ZnTe (zinc telluride), +1.5% shear strain between [110] and [001] | HSE06 | calculated Eg (direct): 2.183 eV; vs experimental value: unstrained ZnTe (F-43m): band gap = 2.26 eV (bulk)
TiSn2Se6 (C2/m), on the lattice of ZrSn2Se6 | HSE06 (remark: doubtful) | calculated Eg (direct): 0.747 eV
AlBP2 (R3m), at 2 GPa | HSE06 | calculated Eg (direct): 2.474 eV
LiLaTe2 (P3m1) | r²SCAN | calculated Eg (direct): 2.424 eV